{"compound": "Mn3SrP2", "space_group": "C2/m, No. 12", "method": "r2SCAN", "fractional change in magnetic moment per fractional change in volume": 0.64, "bulk modulus of elasticity [GPa]": 35.8}
{"compound": "Y4AuC2Bi", "space_group": "P-6m2, No. 187", "method": "r2SCAN", "fractional change in magnetic moment per fractional change in volume": 2.60, "bulk modulus of elasticity [GPa]": 85.5}
{"compound": "PdRhO3", "space_group": "Cmmm", "method": "r2SCAN", "fractional change in magnetic moment per fractional change in volume": 1.85, "bulk modulus of elasticity [GPa]": 207}
{"compound": "FeTa3P6O24", "space_group": "R3, No. 146", "method": "r2SCAN+U", "fractional change in magnetic moment per fractional change in volume": 0.01, "bulk modulus of elasticity [GPa]": 68.0}
{"compound": "Ga2Ir4CrMg", "space_group": "P4/mmm, No. 123", "method": "r2SCAN", "fractional change in magnetic moment per fractional change in volume": 0.86, "bulk modulus of elasticity [GPa]": 229}
{"compound": "Al3WY3Ge2", "space_group": "P-62m, No. 189", "method": "r2SCAN", "fractional change in magnetic moment per fractional change in volume": 0.92, "bulk modulus of elasticity [GPa]": 92.1}
{"compound": "La2YMg", "space_group": "I4/mmm", "method": "r2SCAN", "fractional change in magnetic moment per fractional change in volume": 1.51, "bulk modulus of elasticity [GPa]": 30.8}
{"compound": "Fe3S", "space_group": "I-4, No. 82", "measured": "bulk modulus = 156 GPa (Cr3P type, 300 K, isothermal, fitted with K' = 3.8, NaCl B2 pressure scale, x-ray diffraction compression)", "method": "r2SCAN", "fractional change in magnetic moment per fractional change in volume": 0.37, "bulk modulus of elasticity [GPa]": 133}
{"compound": "InMnSc2C", "space_group": "P4/mmm, No. 123", "method": "r2SCAN", "fractional change in magnetic moment per fractional change in volume": 0.71, "bulk modulus of elasticity [GPa]": 102}
{"compound": "LaYFe2Si2", "space_group": "P4mm", "method": "r2SCAN", "fractional change in magnetic moment per fractional change in volume": 0.86, "bulk modulus of elasticity [GPa]": 71.7}
{"compound": "Mn3VSb2P6O24", "space_group": "R3, No. 146", "method": "r2SCAN+U", "fractional change in magnetic moment per fractional change in volume": 0.16, "bulk modulus of elasticity [GPa]": 42.8}
{"compound": "Co4MgP2", "space_group": "P42/mnm, No. 136", "method": "r2SCAN", "fractional change in magnetic moment per fractional change in volume": 4.24, "bulk modulus of elasticity [GPa]": 176}